First-principles data

| Crystal | Symmetry | System | Theory | Remark | Result |
|---|---|---|---|---|---|
| magnesium hafnium oxide (MgHfO3) | I4/mcm | - | PBE | doubtful | reciprocal of the direction-averaged inverse hole effective mass 0.904 mₑ |
| Mo3VS7Se | Cm | external pressure of 2 GPa | r2SCAN | - | calculated bandgap 0.00 eV |
| NbPBr | P-6m2 | -1.5% biaxial strain parallel to (0001) | PBE+D3(BJ) | - | density of states N(E) averaged over approximately E_F ± 0.4 eV 0.643 states/eV per atom; E_strain 4.977 meV/atom; average in-plane stress (tensile positive) -2.673 GPa |
| HfMn3Fe3SiGe5 | P2 | +1.6% biaxial strain parallel to (100) | AM05 | - | net magnetization 0.75 μB per atom |
| PAsO4 | Pnma | -2% biaxial strain parallel to (100) | GLLB-SC | - | reciprocal of the direction-averaged inverse hole effective mass 2.364 mₑ |
| ruthenium cobalt silicide (RuCo2Si6) | Immm | - | LAK | - | density of states N(E) averaged over approximately E_F ± 0.2 eV 0.403 states/eV per atom |
| Ni-Au-Cd compound Ni3Au2Cd3 | Pmmm | -0.8% biaxial strain parallel to (001) | PET-OMAD-S (machine-learned potential) | - | atomic volume 15.0 Å^3/atom |
| Ti-Rh-Cu-Al compound TiRh2CuAl8 | Cmmm | - | PBEsol | - | density of states N(E) averaged over approximately E_F ± 0.4 eV 0.390 states/eV per atom |
| HfO2 | P42/nmc | +4.5% shear strain between [001] and [100] | PBE | - | E_strain 0.396 meV/atom; shearing stress 0.253 GPa |
| β-Pt2Si | - | +2.4% biaxial strain parallel to (0001) | r2SCAN | - | density of states N(E) averaged over approximately E_F ± 0.2 eV 0.180 states/eV per atom |
| thorium osmium silicide (ThOs2Si2) | I4/mmm | - | LDA | - | density of states N(E) averaged over approximately E_F ± 0.2 eV 0.525 states/eV per atom |
| Co-Cu-In compound CoCuIn3 | P3m1 | -1% biaxial strain parallel to (11-20) | revPBE | - | calculated bandgap 0.00 eV |
| Pt3PdGeSi3 | Pm | external pressure of 16 GPa | PBE | - | density of states N(E) averaged over approximately E_F ± 0.2 eV 0.219 states/eV per atom |
| TaAlAs | C2 | - | PET-OMat-S (machine-learned potential) | - | lowest q = 0 optical phonon frequency ν_opt (minus sign if imaginary) 65.69 cm-1 |
| TaW7 | P2/m | - | GFN1-xTB (tight binding) | - | atomic volume 16.7 Å^3/atom |
| strontium titanium niobium selenide (Sr2TiNbSe6) | P4/mmm | - | PW91 | without LO-TO splitting | top zone-centre optical mode 242 cm-1 |